Calculated properties

compound, symmetry, case, theory, remark, result
4H-SiC, P63mc, "Mg on Si's site next to O on C's site, 4H polytype, charge -1, spin 1/2, on the hexagonal site of C and the quasi-cubic site of Si, about Cs symmetry, nucleus: Si with 4 C at 1.88 to 1.90 Å, 2.72 Å from the atom with the most spin, mean of 2 alike", PBEsol on HSE06 geometries, -, site spin magnetisation (Voronoi-cell integration) 0.051 electrons
reaction CH3OH* → CH2OH* + H* on Ir(211) precovered with 1.6 hfac per nm², -, "1.82 nm² cell, hfac: hexafluoroacetylacetonate", r²SCAN+rVV10//rev-vdW-DF2, not checked against measurements, reaction energy at infinite separation of the adsorbed species -0.60 eV
amorphous Si:H at 10 at.% H concentration (cell composition H12Si108), -, "reaction Si-H + H2S → Si-SH + H2 of one molecule with one Si-H bond, single 1.49 Å Si–H bond, a low-TS choice, attacked Si linked to 1 H and 3 Si, leaving H linked to 1 Si", rev-vdW-DF2 on r²SCAN+rVV10 geometries, not checked against measurements; a learned potential made the glass; some cells of the glass have a lower form, pre-reactive complex energy relative to the separated reactants (free molecule and empty glass) -0.53 eV
Si, -, "In_Si-Fe_i, net spin moment: 4 μB for charge +1, 3 μB for charge 0", HISS, "such barriers missed their lab check, and real ones can be far lower", "non-radiative hole-capture barrier by Marcus theory, starting from charge state 0 0.10 eV"
cubic diamond (C), -, "point defect Hg_C, charge 0, spin 1, about C2v symmetry, nucleus: C with 4 C at 1.49 to 1.57 Å, 1.49 Å from the atom with the most spin, mean of 4 alike", DD-PBE0 on HSE06 geometries, -, A_iso(¹³C) -9.01 MHz; axial component b of the carbon-13 hyperfine tensor (A∥ = a + 2b) 0.69 MHz; site spin magnetisation (Voronoi-cell integration) 0.002 electrons
β-Ga2O3, C2/m, "Li_Ga-S_O, charge -1, spin 1/2, on the Ga site with 4 O at a mean 1.84 Å and the O site with 3 Ga at a mean 1.91 Å, about Cs symmetry, nucleus: O with 2 Ga at 1.79 to 1.84 Å and 1 Li at 1.82 Å, 2.86 Å from the atom with the most spin, mean of 2 alike", DFT-HSE06, this charge is never the stable one, p contribution to the site's PAW-sphere spin magnetisation 0.051 electrons
AlAs, -, "point defect Zn_i, defect charge of +2", PBEsol (partly with r²SCAN force constants) + T-matrix, not checked against measurements; the defect's scattering is probably a little low; a charged defect's resonance can depend on the cell's size, "minimum resonant phonon-scattering frequency, sharp or broad, from the phase shifts δ(ω) 4.2 THz"
"O vacancy next to 2 substitutional N on 2 neighboring O sites, near the interface of amorphous SiO2 on amorphous InGaZnO4", -, 0.7 Å from interface 2 on the amorphous InGaZnO4 side, HISS, one site in one model; a metastable level in HSE06; its depth differs with its charge; the same calculation in HSE06 missed its lab check, (-1/-2) charge transition level above the VBM of amorphous InGaZnO4 3.34 eV
protolytic elimination of HCl from WH3Cl3 + H2 to form WH4Cl2 in the gas phase, -, -, PBE0-D3(BJ)//ωB97X-D3(BJ), the same calculation in ωB97M-V missed its lab check on activation energies; a lower saddle may exist, activation enthalpy at 298 K relative to the separated reactants on the singlet surface 116.6 kJ/mol
bare rutile TiO2(110), -, "ordered monolayer of the thiol C6HF5S (R-SH → RS* + H*, R = pentafluorophenyl, H* on a surface anion)", rev-vdW-DF2, "this kind of calculation missed its lab check; sensitive to the slab's thickness; at one density or more, not every molecule is bonded to the surface; at one density or more, protons moved, so the layer isn't quite the equation's product", "energetically most favorable coverage on a per-molecule basis (out of 2.09, 2.61 and 3.49) 2.09 molecules/nm²"
β-Si3N4(0001) terminated with 6.0 NH2 and 6.0 NH groups per nm², -, "reaction N-Ta(NtBu)(NEt2)2* + NH3 + NH3 → N-Ta(NtBu)(NH2)(NEt2)* + HNEt2 + NH3 (co-reactant's ligand exchange; following N-H* + Ta(NtBu)(NEt2)3 → N-Ta(NtBu)(NEt2)2* + HNEt2; the grafted Ta is bonded to one NH of the surface), calculated in a cell of 1.50 square nanometers", transition-state theory on rev-vdW-DF2//r²SCAN+rVV10, r2SCAN+rVV10 missed its lab check on barriers, decadic logarithm of the unimolecular rate constant (s⁻¹) for reaction of the adsorbed complex at 100 °C -5.1; decadic logarithm of the unimolecular rate constant (s⁻¹) for reaction of the adsorbed complex at 200 °C -2.0; decadic logarithm of the unimolecular rate constant (s⁻¹) for reaction of the adsorbed complex at 300 °C -0.1; decadic logarithm of the unimolecular rate constant (s⁻¹) for reaction of the adsorbed complex at 400 °C 1.3
"(OH + H)/Ge(100)-(2×1) (one pair on each dimer, every OH on the same side of the row)", -, "etch step (*Ge)2(*GeH)Ge(OH) + HF(g) + H2O(g) → (*Ge)2GeF(OH) + *GeH2 + H2O(g) (HF breaking the Ge-Ge dimer bond, with H2O as the proton's relay), Ge with initial-state bonds to O at 1.80 Å and to Ge at 2.44, 2.45 and 2.51 Å, 2.51 Å bond cleaving, in a 1.28 nm² cell", r²SCAN+rVV10, so low a frequency is only rough, lower bound on the magnitude of the TS imaginary frequency 101 1/cm
amorphous InGaZnO4 with 6.9 OH/nm², -, "band of the bend of OH bonded to two Zn (mixed with the bend of OH bonded to Ga and Zn; the higher in wavenumber of 2 such; 2 modes per cell) at the reacting site after the step O-H* + O-AlCl2* → (O)2AlCl* + HCl (earlier: AlCl3 monomer binds at O-H and loses Cl as HCl), cell covering 1.2 square nanometres", r²SCAN+rVV10, "such values missed their lab check in r2SCAN+rVV10; one small patch, and a learned potential made the glass; other bonds also changed, which the equation doesn't show; the product may have lower forms", ω_harm (lowest mode of the band) 812 1/cm; maximum harmonic wavenumber among the band's modes 843 1/cm
bare (100) facet of MgO, -, "ligand transfer O* + MoF6 → O-MoF5* + F*, which hands F to a top Mg atom (originally bonded to 5 O), simulation cell with a 1.41 nm² cross-section parallel to the surface", r²SCAN+rVV10, includes a rearrangement of the surface; its electronic state is in doubt; the path was followed in a higher electronic state, new F–Mg bond length in the product 1.92 Å; new Mo–O bond length in the product 1.81 Å
H interstitial near the Si3N4–Si(111) interface, -, "1.3 Å inside a-Si3N4 from interface 2, N coordination number 1 (q = +1) and 1 (q = -1)", DFT-HSE06, "one site in one model; its rebonding leaves an atom further out short of a bond; the H stays a proton, with its electrons on the stack's own atoms", "spin-only total magnetic moment of the supercell, charge state -1 0.00 Bohr magnetons; minimum bond length at the H atom (H–N bond), charge state -1 1.011 Å; q_IAO(H), charge state -1 0.32 e"
gaseous CoF(NH2), -, name: amidofluorocobalt, G0W0@ωB97X-D3(BJ)//ωB97X-D3(BJ), not checked against measurements, "binding energy of occupied level 1, counted from the highest, with levels of like energy grouped 9.7 eV; binding energy of occupied level 2, counted from the highest, with levels of like energy grouped 9.9 eV; binding energy of occupied level 3, counted from the highest, with levels of like energy grouped 10.3 eV; binding energy of occupied level 4, counted from the highest, with levels of like energy grouped 11.0 eV; binding energy of occupied level 5, counted from the highest, with levels of like energy grouped 11.7 eV; binding energy of occupied level 6, counted from the highest, with levels of like energy grouped 12.0 eV"
zinc-blende ZnSe, F-43m, "N on Se's site next to a vacancy of Se, charge -1, Cs symmetry, local vibrational mode: the 3rd highest of 4, mainly a stretch of Zn-N", DFT-r2SCAN, the structure may be metastable in r2SCAN, isotopic shift in harmonic frequency on replacing the defect's ¹⁴N with ¹⁵N -15.7 1/cm
Si monovacancy near the interface between Si2N2O and Si(001), -, "in the silicon, 3.5 Å away from interface 1", DFT-HSE06, one site in one model; a nearby site is lower; a lower state of another sort isn't counted; a broken-symmetry spin state; this method missed its lab check, (0/-1) charge transition level above the Si VBM 0.75 eV; (-1/-2) charge transition level above the Si VBM 1.10 eV
reaction RhCp(CO)* → Rh(CO)* + (Cp)* on Rh(100), -, -, harmonic transition-state theory on optB88-vdW//rev-vdW-DF2, the same calculation in rev-vdW-DF2 missed its lab check on barriers, "log10 of the reverse rate coefficient in s⁻¹ per surface site at 300 °C, for unit coverages of the reacting species 5.3"
Si2Ta, P6_222, "freestanding 1.31-nm-thick (0001)-oriented thin film, 6-atomic-layer-thick film", RPBE on rescaled r²SCAN geometries, -, DOS at EF 0.765 states/(eV atom)
CH2CHCH2-covered Al-terminated NiAl(100), -, 1.0 nm² of surface per periodic cell, rev-vdW-DF2, "a forced packing, past saturation", "Φ at 7.0 adsorbates per nm² 4.68 eV; adsorbate Bader charge, averaged over the adlayer, at 7.0 adsorbates/nm² -1.01 e"
CH2 adsorbed on α-cristobalite SiO2(101) with 2.4 OSiMe3 and 2.4 OH per nm², -, "coverage 0.61 per nm², intact", r²SCAN+rVV10, "distant slab atoms move, so it may depend on the cell's size; one of several forms of this termination; at best metastable, as a reacted form is lower in r2SCAN+rVV10", minimum non-bonding separation of adsorbate C from surface H 2.19 Å; largest change in d(C–H) from the free to the adsorbed molecule 0.003 Å
amorphous In-Ga-O with In:Ga = 2:1, -, "O atom (neighbours In at 2.12 Å (which has 5 O), In at 2.20 Å (6 O), In at 2.31 Å (6 O), In at 2.33 Å (5 O)), quenched structure 1, no defects, broadening of 1 eV, energy axis shifted so the ZnO peak matches experiment", r²SCAN with a full core hole, such values missed their lab check; a learned potential made the glass, "O K-edge absorption onset at a cross section of 0.25 Mb 531.53 eV; centroid energy of the O K-edge absorption spectrum between 528 and 548 eV 538.20 eV; O K-edge XANES peak energy (peak 1 of 3) 533.1 eV; absorption peak position E_peak at the O K edge (peak 2 of 3) 536.9 eV; E_peak (O K-edge absorption, peak 3 of 3) 545.6 eV"
Al3N4Y, Cm, "point defect O_i, alloy with an ordered atomic arrangement", DD-RSH-CAM, a lower state may be missing; not converged with the cell's size; this method missed its lab check, (0/2+) level relative to the valence band maximum 1.28 eV; (0/2+) level's depth below the conduction band minimum 2.97 eV
gaseous As(vinyl)3, -, name: trivinylarsine, G0W0@ωB97X-D3(BJ)//ωB97X-D3(BJ), -, "binding energy of occupied level 1, counted from the highest, with levels of like energy grouped 8.8 eV; binding energy of occupied level 2, counted from the highest, with levels of like energy grouped 10.0 eV; binding energy of occupied level 3, counted from the highest, with levels of like energy grouped 10.7 eV; binding energy of occupied level 4, counted from the highest, with levels of like energy grouped 11.4 eV; binding energy of occupied level 5, counted from the highest, with levels of like energy grouped 11.7 eV; binding energy of occupied level 6, counted from the highest, with levels of like energy grouped 13.8 eV"
clean (100) surface of copper, -, "surface Cu atom (bonded to H and 8 Cu; level with the adsorbate-free surface's top heavy atom; one of 4 alike) beside reacted HBr (split into Br (on Cu) and H (on Cu)), adsorbed at an areal density of 0.99/nm²", RPBE ΔSCF on r²SCAN+rVV10 geometries, other products may be lower, "EB(Cu 2p3/2) (EF = 0, calibrated to one experimental line) 932.64 eV; Cu 2p3/2 core-level shift with respect to the substrate line -0.17 eV"
Ru, P6_3/mmc, "atomic B adsorbate on the (0001)-oriented surface, unreconstructed, with the A step (close-packed, with a square microfacet), on the vicinal (01-19) surface with terraces 10.5 Å wide on average, between A and B steps in turn, one B per 8.1 Å of step", DFT-PBEsol, the same calculation in r2SCAN+rVV10 missed its lab check, "step-edge binding energy Eb (most favourable terrace site to most favourable step site, positive for attraction to the step) 0.83 eV; step energy change Δβ per unit length (B moved from terrace to step) -103 meV/Å; log10 enrichment factor of the preferred step site over the preferred terrace site from dilute-limit Boltzmann statistics at 25 °C 14.0; log10 enrichment factor of the preferred step site over the preferred terrace site from dilute-limit Boltzmann statistics at 200 °C 8.8; log10 enrichment factor of the preferred step site over the preferred terrace site from dilute-limit Boltzmann statistics at 400 °C 6.2"
amorphous Ga-Zn-O with Ga:Zn = 1:5, -, "Zn atom (bonded to 4 O at 1.91 to 2.08 Å) (the higher in coupling of 2 such), quenched structure 4, no defects", r²SCAN with semicore states, such values missed their lab check; a learned potential made the glass, QCC C_Q for Zn-67 30.6 MHz
"hydroxylated monoclinic HfO2(-111) surface (2.3 terminal OH/nm², 2.3 bridging OH/nm²)", -, "W atom (bonded to 4 N, and to O of the surface) of intact adsorbed W(NtBu)2(NMe2)2, adsorbed at an areal density of 0.57/nm²", HSE06 ΔSCF on r²SCAN+rVV10 geometries, "not checked against measurements; at best metastable, as a reacted form is lower; less sure for a transition metal in a compound", core-level W 4f7/2 binding-energy shift (relative to W bonded to 4 N in gaseous W(NtBu)2(NMe2)2) 0.33 eV
amorphous indium gallium zinc oxide with an atomic ratio of In:Ga:Zn = 3:2:1, -, "O atom (bonded to 3 In and 1 Ga at 1.91 to 2.23 Å), quenched structure 4, no defects", r²SCAN with semicore states, "such values missed their lab check; a learned potential made the glass; the sign means little, as η is near 1", ¹⁷O quadrupolar coupling constant C_Q 1.92 MHz
the reactant complex of the gas-phase ligand exchange TiH3F + AlH3 → TiH4 + AlH2F, -, singlet, ωB97M-V//ωB97X-D3(BJ), not checked against measurements, enthalpy relative to the separated reactants at 298 K -143.5 kJ/mol
HfZrO4, Pc, "Ta on Hf's site next to interstitial H, polar orthorhombic phase, Hf and Zr in alternate (001) planes, charge +1, spin 1/2, about C1 symmetry, nucleus: Zr with 7 O at 2.04 to 2.25 Å, 3.46 Å from the atom with the most spin", DD-PBE0 on HSE06 geometries, this charge is never the stable one, site spin magnetisation (Voronoi-cell integration) 0.009 electrons